When a vacancy of Mg next to a vacancy of O in MgO [Fm-3m] (charge -1, spin 1/2, about C4v symmetry, nucleus: O with 5 Mg at 1.99 to 2.06 Å, 4.81 Å from the atom with the most spin, mean of 4 alike) is calculated with DFT-HSE06, the net p spin on the atom (in its PAW sphere) is 0.007 electrons. When a P substitutional on O in monoclinic hafnium oxide [No. 14] (charge +2, spin 1/2, on the O site with 3 Hf at a mean 2.08 Å, about C1 symmetry, nucleus: O with 4 Hf at 2.04 to 2.27 Å, 2.55 Å from the atom with the most spin) is calculated with DFT-HSE06 (remark: this charge is never the stable one), the net p spin on the atom (in its PAW sphere) is 0.016 electrons. When a Sn–C defect pair (Sn_Si–C_O) in α-quartz silica (charge +1, spin 1/2, about C1 symmetry, nucleus: O with 1 Si at 1.61 Å and 1 Sn at 1.97 Å, 2.83 Å from the atom with the most spin) is calculated with DFT-HSE06 (remark: this charge is never the stable one), the net p spin on the atom (in its PAW sphere) is 0.001 electrons. When a H–F defect pair (Hᵢ–F_O) in sapphire (alumina) (charge +1, spin 1/2, about C1 symmetry, nucleus: O with 4 Al at 1.84 to 1.99 Å and 1 H at 2.04 Å, 2.04 Å from the atom with the most spin) is calculated with DFT-HSE06 (remark: this charge is never the stable one), the net p spin on the atom (in its PAW sphere) is 0.042 electrons. We ran DFT-HSE06 on a Si substitutional on Zr in monoclinic zirconia [No. 14] (charge -1, spin 1/2, about C1 symmetry, nucleus: O with 1 Si at 1.69 Å and 2 Zr at 2.15 to 2.16 Å, 1.69 Å from the atom with the most spin) and found that its net p spin on the atom (in its PAW sphere) is 0.035 electrons. When a H–H defect pair (Hᵢ–Hᵢ) in ordered Hf₀.₅Zr₀.₅O₂ [No. 7] (polar orthorhombic phase, Hf and Zr in alternate (001) planes, charge -1, spin 1/2, about C1 symmetry, nucleus: O with 1 H at 2.13 Å, 2 Hf at 2.13 to 2.20 Å and 2 Zr at 2.13 to 2.33 Å, 4.6 Å from the atom with the most spin) is calculated with DFT-HSE06 (remark: this charge is never the stable one), the net p spin on the atom (in its PAW sphere) is 0.024 electrons. When an O–Mg defect pair (Oᵢ–Mg_Zn) in IGZO [No. 10] (Ga and Zn ordered in rows, charge +1, spin 1/2, about Cs symmetry, nucleus: O with 2 Ga at 1.86 to 2.14 Å, 1 Mg at 1.97 Å and 1 Zn at 1.98 Å, 2.58 Å from the atom with the most spin, mean of 2 alike) is calculated with DFT-HSE06, the net p spin on the atom (in its PAW sphere) is 0.025 electrons. When a missing N atom in β-silicon nitride [No. 176] (charge 0, spin 1/2, on the N site with 3 Si at a mean 1.73 Å, about Cs symmetry, nucleus: N with 3 Si at 1.73 to 1.76 Å, 4.25 Å from the atom with the most spin, mean of 2 alike) is calculated with DFT-HSE06, the net p spin on the atom (in its PAW sphere) is 0.011 electrons.